DFT results

Compound	Space group	Case	Theory	Remark	Result
trigonal As2 Yb1 Zn2	P3̄m1	negative charge carriers (e⁻)	r2SCAN with spin–orbit coupling	The undoped crystal's own electrons and holes change the coefficient by 10 μV/K or more up to 10²⁰ per cm³ at 300 K, up to 10²¹ at 600 K and up to 10²¹ at 900 K, and the second set's often at heavier doping and lower temperature too. Those values hang on the overlap, and on giving electrons and holes the same relaxation time. r2SCAN can close a real gap. HSE06 gives these bands a gap of 0.55 eV	highest power factor over relaxation time (300 K) 12 ×10¹⁰ W/(m K² s); highest power factor over relaxation time (600 K) 42 ×10¹⁰ W/(m K² s); highest power factor over relaxation time (900 K) 77 ×10¹⁰ W/(m K² s)
AgAl5Te8	P-42m	electrons	r2SCAN with spin–orbit coupling	-	highest power factor over relaxation time (with a coefficient of at least 100 microvolt per K, 300 K) 13 ×10¹⁰ W/(m K² s)
orthorhombic N3 V1 Zn2	Cmc2₁	negative charge carriers (e⁻)	HSE06 with spin–orbit coupling	-	highest power factor over relaxation time (300 K) 3.7 ×10¹⁰ W/(m K² s); highest power factor over relaxation time (600 K) 9.9 ×10¹⁰ W/(m K² s); highest power factor over relaxation time (900 K) 17 ×10¹⁰ W/(m K² s)
tetragonal H6 K2 Li1 N3	P4₂/m	holes in the valence band	r2SCAN with spin–orbit coupling	The holes are so heavy that they may hop rather than move in bands, which the calculation assumes	highest power factor over relaxation time (300 K) 4.4 ×10¹⁰ W/(m K² s); highest power factor over relaxation time (600 K) 5.7 ×10¹⁰ W/(m K² s); highest power factor over relaxation time (900 K) 5.7 ×10¹⁰ W/(m K² s)